Bi2Sb4Se6Te3 [C2/m], sheet, 1 layer; PET-OMat-S+D3(BJ) (machine-learned potential); formation enthalpy -0.17 eV atom⁻¹
Ti3AlN4 [P-43m]; r2SCAN meta-GGA (remark: doubtful: it includes the strain energy of another functional's geometry); formation enthalpy -1.52 eV atom⁻¹
La2Ni8AlGa [P-6m2]; PET-OMat-S (machine-learned potential); formation enthalpy -0.42 eV atom⁻¹
hafnium nitride (HfN) [P6_3/mmc]; GGA-PBEsol; formation enthalpy -1.92 eV atom⁻¹; vs experiment: HfN (Fm-3m): formation enthalpy -368.84 kJ/mol (298 K)
Al8As7P [P3m1]; GGA-PBEsol; formation enthalpy -0.45 eV atom⁻¹
Li3NbS4 [P-43m]; TPSS; formation enthalpy -1.15 eV atom⁻¹
Al2GaSe2S, 2D sheet; PET-OMat-S (machine-learned potential); formation enthalpy -0.72 eV atom⁻¹
HfZrSe2Te2 [P2/m]; PBE+D3(BJ); formation enthalpy -1.09 eV atom⁻¹
Si2CGe [Pmn21]; r2SCAN meta-GGA (remark: doubtful: it includes the strain energy of another functional's geometry); formation enthalpy 0.27 eV atom⁻¹
Mg3In2SiO8 [Cm]; GGA-PBE; formation enthalpy -2.28 eV atom⁻¹
FeNiSi4 [R-3m]; DFT-LDA; formation enthalpy -0.41 eV atom⁻¹
GeSiN2O [Cc]; GGA-PBE; formation enthalpy -1.03 eV atom⁻¹
Ga3TeSe2, 2D sheet; GGA-PBE; formation enthalpy -0.51 eV atom⁻¹
Fe3Co4Ni5 [Pmm2]; MACE-MPA-0 (machine-learned potential); formation enthalpy -0.04 eV atom⁻¹
In6As5P [Cm]; GGA-PBE; formation enthalpy -0.24 eV atom⁻¹
diplatinum silicide (Pt2Si) [Pnma]; GGA-PBEsol; formation enthalpy -0.66 eV atom⁻¹; vs experiment: Pt2Si (I4/mmm): formation enthalpy -213 kJ/mol, or -0.737 eV/atom (298 K)
Ge5S2Te3 [Cm]; AM05 (remark: doubtful: it includes the strain energy of another functional's geometry); formation enthalpy -0.11 eV atom⁻¹
HfZrBr8 [P2]; rVV10 (remark: doubtful: it includes the strain energy of another functional's geometry); formation enthalpy -1.70 eV atom⁻¹
Al2In4P2As3Sb [P1]; r2SCAN meta-GGA; formation enthalpy -0.42 eV atom⁻¹
MoSi4C5 [P3m1]; AM05 (remark: doubtful: it includes the strain energy of another functional's geometry); formation enthalpy -0.01 eV atom⁻¹
W3Ge2Si4 [C2/m]; RPBE (remark: doubtful: it includes the strain energy of another functional's geometry); formation enthalpy -0.14 eV atom⁻¹
GaAlNAs [P3m1]; MACE-MPA-0 (machine-learned potential); formation enthalpy -0.48 eV atom⁻¹
Sb2RuFeO6 [R3]; GGA-PBEsol; formation enthalpy -1.12 eV atom⁻¹
Fe4SeS3, sheet; SevenNet-0 (machine-learned potential); formation enthalpy -0.51 eV atom⁻¹